Calculated properties

r2SCAN+rVV10 gives the ligand transfer O* + SiF4 → O-SiF3* + F*, which hands F to a top Mg atom (originally bonded to 5 O) on pristine MgO(100) surface (surface unit cell of 1.41 nm²) a zero-point correction to the adsorption energy before reaction of 0.04 eV.
r2SCAN+rVV10 predicts that the etch step Cl(g) → Cl (on its neighbour Si), with none of the surface's bonds parted (the first reaction of Cl• near the Si-Si back bond of (*Si)2(*SiCl)SiCl; doped with As; As in place of a subsurface Si, two bonds from the site) on Si(100)-(2×1):Cl with one Cl on each dimer atom (surface unit cell of 1.18 nm²) (remark: without the halogen atom's spin-orbit coupling) has a zero-point correction to the adsorption energy before reaction of 0.01 eV.
r2SCAN+rVV10 predicts that the ligand transfer F* + SiCl2(CH3)2 → Cl* + SiFCl(CH3)2, which hands Cl to a top Sc atom (originally bonded to 6 F) on sixfold-coordinated site on ScF3(100) (surface unit cell of 1.62 nm²) has a zero-point correction to the adsorption energy before reaction of 0.04 eV.
r2SCAN+rVV10 predicts that the reaction O-Ta(NMe2)4* + OH → O-Ta(NMe2)3(OH)* + NMe2 (ligand's substitution by a radical; following O-H* + Ta(NMe2)5 → O-Ta(NMe2)4* + HNMe2; the grafted Ta is bonded to one O of the surface) on α-cristobalite SiO2(101) with 4.9 single Si-OH groups per nm² (surface cell area 1.63 nm²) (remark: an electron probably moves on adsorption; the surface has already gained unpaired spins) has a zero-point correction to the adsorption energy before reaction of 0.15 eV.
r2SCAN+rVV10 gives the ligand transfer F* + HfCl4 → Cl* + HfFCl3, which hands Cl to a top Li atom (originally bonded to 5 F) on (100) LiF (surface unit cell of 1.18 nm²) a zero-point correction to the adsorption energy before reaction of 0.01 eV and a zero-point correction to the reaction energy (from the separated reactants to the separated products) of 0.00 eV.
r2SCAN+rVV10 gives the ligand transfer F* + BCl3 → Cl* + BFCl2, which hands Cl to a top Zn atom (originally bonded to 4 F and 1 O; already with 1 Cl in place of as many F) on fluorinated wurtzite ZnO(10-10), with 11.9 F per nm² (1.34 nm² cell) (remark: the surface is metastable, as it has a lower form) a zero-point correction to the adsorption energy before reaction of 0.04 eV and a zero-point correction to the reaction energy (from the separated reactants to the separated products) of 0.02 eV.
r2SCAN+rVV10 gives the ligand transfer Cl* + Ga(CH3)3 → CH3* + GaCl(CH3)2, which hands CH3 to a top Cu atom (originally bonded to 3 Cl) on (110) CuCl (surface unit cell of 1.60 nm²) (remark: the whole slab distorted, so it may not be the real surface) a zero-point correction to the adsorption energy before reaction of 0 eV.
r2SCAN+rVV10 gives the reaction O-H* + TiI4 → O-TiI3* + HI (first ligand exchange) on OH-terminated anatase TiO2(001) with 4.7 terminal OH groups per nm² (surface cell area 1.28 nm²) (remark: other bonds change too) a zero-point correction to the adsorption energy before reaction of 0.01 eV.
r2SCAN+rVV10 predicts that the reaction Al(CH3)3(g) → Al(CH3)2* + CH3* (dissociative adsorption) at the two atoms of one dimer (bare Si and bare Si) on otherwise H-covered 3C-SiC(001)-2×1 (surface cell area 1.52 nm²) has a zero-point correction to the adsorption energy before reaction of 0.08 eV and a zero-point correction to the reaction energy (from the separated reactants to the product) of 0.09 eV.
r2SCAN+rVV10 predicts that the etch step F2(g) → F (on a further Si) + F (on the site's own Si), with the surface's Ge-Si and Si-Ge parted (the first reaction of F2 near the Si-Si back bond of (*Ge)(*Si)SiF2; once the site has reacted with 1 F2) on Si0.5Ge0.5(100)-(2×1), with one F on each dimer atom (at a site with one Si that starts bonded to F at 1.59, F at 1.59, Si at 2.34 and Ge at 2.38 Å, 1.22 nm² cell) (remark: one random arrangement of the alloy) has a zero-point correction to the adsorption energy before reaction of 0.02 eV and a zero-point correction to the reaction energy (from the separated reactants to the product) of 0.07 eV.
r2SCAN+rVV10 gives the reaction Si2Cl6 → SiCl3* + SiCl3* (dissociative adsorption; SiCl3 = trichlorosilyl) on Ru(0001)-(2×2)-O surface (0.25 ML, hcp sites) (surface cell area 1.01 nm²) (remark: a more strongly bound state lies off this path) a zero-point correction to the adsorption energy before reaction of 0.01 eV.
r2SCAN+rVV10 predicts that the reaction BH3(g) + Cl* → BH2* + HCl(g) (exchange with a surface group; the two bonds swap partners) at a surface Sn atom next to Ge on Cl-covered Ge(001)-2×1 (2.56 nm² cell) has a zero-point correction to the adsorption energy before reaction of 0.10 eV and a zero-point correction to the reaction energy (from the separated reactants to the separated products) of 0.01 eV.